Simulation summary

Si(100)-(2×1), with one H on each dimer atom, then modified (H replaced by F: 1.7 per nm²), recoil ejection of SiF from the surface, kick along the outward normal to the group SiF as a whole, which has 3 Si-Si bonds to the surface and whose Si lies 1.51 Å below the highest atom, 1.18 nm² cell at 0 K
functional: r2SCAN molecular dynamics
remark: not checked against measurements
estimated residual outward kinetic energy of SiF after escape, for a recoil energy of 8.683 eV: 0.37 eV
estimated residual outward kinetic energy of SiF after escape, for a recoil energy of 9.27 eV: 1.12 eV